MACE-MPA-0 (machine-learned potential) run on cubic CaSiO3 perovskite [Pm-3m] finished: longitudinal speed of sound in a polycrystal = 10.46 km/s, transverse speed of sound in a polycrystal = 6.416 km/s, elastic Debye temperature = 1001 K; vs measured: CaSiO3 (wollastonite, P-1): longitudinal speed of sound = 7.48 km/s, transverse speed of sound = 4.26 km/s, Debye temperature = 594 K (from elastic constants)
EAM (force field) run on cubic Au (gold) [Fm-3m] finished: longitudinal speed of sound in a polycrystal = 3.196 km/s, transverse speed of sound in a polycrystal = 1.283 km/s, elastic Debye temperature = 165.4 K; vs measured: longitudinal speed of sound = 3.24 km/s (approximate), transverse speed of sound = 1.2 km/s (approximate), Debye temperature = 164 K (calorimetric)
SevenNet-0+D3(BJ) (machine-learned potential) run on MgZnIn4O8 [F-43m] finished: longitudinal speed of sound in a polycrystal = 5.735 km/s, transverse speed of sound in a polycrystal = 2.801 km/s, elastic Debye temperature = 398.3 K
PET-OMAD-S (machine-learned potential) run on cubic RbW2O6 [Fm-3m] finished: longitudinal speed of sound in a polycrystal = 7.174 km/s, transverse speed of sound in a polycrystal = 4.152 km/s, elastic Debye temperature = 583.1 K
SevenNet-0 (machine-learned potential) run on cubic perovskite BaMoO3 [Pm-3m] finished: longitudinal speed of sound in a polycrystal = 5.101 km/s, transverse speed of sound in a polycrystal = 1.950 km/s, elastic Debye temperature = 271.1 K
CHGNet 0.3.0 (machine-learned potential) run on cubic perovskite barium metastannate finished: longitudinal speed of sound in a polycrystal = 5.271 km/s, transverse speed of sound in a polycrystal = 2.797 km/s, elastic Debye temperature = 380.0 K; vs measured: longitudinal speed of sound = 6373 m/s (cubic, ceramic, about 95% dense, ultrasonic pulse-echo), transverse speed of sound = 3814 m/s (cubic, ceramic, about 95% dense, ultrasonic pulse-echo), Debye temperature = 497 K (cubic, single crystal, calorimetric)
PW91 run on cubic Ag2Se (disilver selenide) [Fm-3m] finished: longitudinal speed of sound in a polycrystal = 3.039 km/s, transverse speed of sound in a polycrystal = 0.770 km/s, elastic Debye temperature = 92.52 K; vs measured: Ag2Se (P212121): Debye temperature = 141 K (298 K)
PBE run on monoclinic Ga5AlN6 [Cm] finished: longitudinal speed of sound in a polycrystal = 7.607 km/s, transverse speed of sound in a polycrystal = 4.401 km/s, elastic Debye temperature = 643.1 K